Simulation summary

Within r2SCAN+rVV10, Zn3MgSe4 (I-42m, #121) is found to have a density of 4.78 g/cm3, a decomposition energy (negative if stable) of 17 meV/atom and a cohesive energy of 3.18 eV per atom.
Within DFT (r2SCAN), Ta4NaK3O12 (R3m, #160) is found to have a density of 6.95 g/cm3, a decomposition energy (negative if stable) of 7 meV/atom and a cohesive energy of 6.39 eV per atom.
CoPb2TeO6 (P21/c, #14) was studied in r2SCAN+U, where its density equals 8.95 g/cm3 and its decomposition energy (negative if stable) equals 27 meV/atom. In experiments on CoPb2TeO6 (cubic, Fm-3m), the density is 8.994 g/cm³ (single crystal, X-ray density from cell).
Ir2As (Fm-3m, #225) was studied in DFT (r2SCAN), where its density equals 16.21 g/cm3, its decomposition energy (negative if stable) equals 227 meV/atom and its electronic DOS g(EF) equals 0.28 per eV per atom.
Within DFT (r2SCAN), Ti2C (Fd-3m) is found to have a density of 4.47 g/cm3, a decomposition energy (negative if stable) of 5 meV/atom, a cohesive energy of 6.41 eV per atom and an electronic DOS g(EF) of 0.38 per eV per atom.
Within DFT (r2SCAN), Ga26O3N21 (Pm, #6) is found to have a density of 5.96 g/cm3, a decomposition energy (negative if stable) of 134 meV/atom, a cohesive energy of 4.28 eV per atom and an electronic DOS g(EF) of 0.10 per eV per atom.
Within r2SCAN+rVV10, Hg2CdAsF7 (P31c, #159) is found to have a density of 6.32 g/cm3, a decomposition energy (negative if stable) of 165 meV/atom and a cohesive energy of 2.96 eV per atom.
CuLiTe (F-43m, #216) was studied in DFT (r2SCAN), where its density equals 5.48 g/cm3, its decomposition energy (negative if stable) equals 77 meV/atom and its cohesive energy equals 3.14 eV per atom.
SnSc2Se4 (Pnma, #62) was studied in r2SCAN+rVV10, where its density equals 5.14 g/cm3, its decomposition energy (negative if stable) equals 33 meV/atom and its cohesive energy equals 4.76 eV per atom.
Within r2SCAN+U, NiBa4O5 (Immm, #71) is found to have a density of 6.20 g/cm3 and a decomposition energy (negative if stable) of 27 meV/atom.
Co2Fe3 (R-3m, #166) was studied in DFT (r2SCAN), where its density equals 8.29 g/cm3, its decomposition energy (negative if stable) equals 34 meV/atom, its cohesive energy equals 4.84 eV per atom and its electronic DOS g(EF) equals 0.42 per eV per atom.
Within DFT (r2SCAN), Li6Mg2SnS6 (R-3) is found to have a density of 2.57 g/cm3, a decomposition energy (negative if stable) of 62 meV/atom and a cohesive energy of 3.62 eV per atom.